When Y2NiGaSn5 (space group Amm2, orthorhombic) is calculated with PBEsol, the computed energy gap is 0.00 eV.